According to MS2, TiCuSiP [P4/nmm] (in the unit cell of ZrCuSiP) has a computed band gap of 0.0 eV. At the PET-OMat-S (machine-learned potential) level, thiospinel CuCr2S4 (starting from the Fd-3m phase) shows a formation energy of -0.6 eV per atom. According to GGA-PBEsol, chalcopyrite AgAlSe2 [I-42d] (uniaxially strained by +1% along [001]) has a median energy of the optical transitions of 4.900 eV, an energy relative to the unstrained cell of 0.221 meV/atom and a uniaxial stress, positive in tension of 0.305 GPa. According to HSE12s, tetragonal Nb5Ge3 (+0.5% equibiaxial strain in (100)) has a density of states within about 0.4 eV of the Fermi level of 0.359 states/eV per atom. At the r²SCAN level, TaWCo3Cu [R3m] shows a formation energy of 0.0 eV per atom. According to rev-vdW-DF2, Lu2Te3 [R-3m] has a volume of 35 Å³ per atom. According to r²SCAN+SOC, YZrTiNi9 [R3m] has a density of states within about 0.4 eV of the Fermi level of 1.028 states/eV per atom. According to GGA-PBEsol, V2Ru [I4/mmm] has a lowest optical phonon at the zone centre (negative if imaginary) of 197.9 cm⁻¹.